DFT results

a-InGaO (In:Ga = 1:1), In atom (bonded to 4 O; 1.82 Å from the defect) at an O vacancy holding one H (charge -1; as H on metal; the missing O was bonded to 3 In and 1 Ga; nearest metals Ga at 1.7 Å, In at 1.8 Å, In at 2.5 Å, Ga at 3.6 Å and Ga at 3.7 Å) by r2SCAN meta-GGA (remark: such values missed their lab check, which had only other elements; a learned potential made the glass; metals trap two of the electrons, and in HSE06 such forms are almost never as stable as charge +1) => quadrupole coupling C_Q of ¹¹⁵In 296 MHz, field-gradient asymmetry η 0.33
amorphous In-Ga-Zn oxide (In:Ga:Zn = 2:1:1), In atom (bonded to 5 O; 2.83 Å from the defect) at interstitial H (charge +1; as a hydroxyl; nearest metals Zn at 2.2 Å, Ga at 2.4 Å, Zn at 2.4 Å, In at 2.6 Å and In at 2.8 Å) by LAK on r²SCAN geometries (remark: such values missed their lab check, which had only other elements; a learned potential made the glass) => quadrupole coupling C_Q of ¹¹⁵In -175 MHz
amorphous InGaZnO4 quenched at 270 K/ps, In atom (bonded to 5 O; 3.93 Å from the defect) at an O vacancy (charge +2; the missing O was bonded to 2 In and 1 Zn; nearest metals Zn at 2.0 Å, In at 2.5 Å, In at 2.6 Å, Zn at 2.8 Å and Zn at 3.0 Å) by LAK on r²SCAN geometries (remark: such values missed their lab check, which had only other elements; a learned potential made the glass; includes a lasting rearrangement of the glass) => quadrupole coupling C_Q of ¹¹⁵In -204 MHz
In2O3 (amorphous), In atom (bonded to 6 O; 3.75 Å from the defect) at interstitial H (charge +1; as a hydroxyl; nearest metals In at 2.6 Å, In at 2.6 Å, In at 2.7 Å, In at 3.1 Å and In at 3.3 Å) by LAK on r²SCAN geometries (remark: such values missed their lab check, which had only other elements; a learned potential made the glass) => quadrupole coupling C_Q of ¹¹⁵In -235 MHz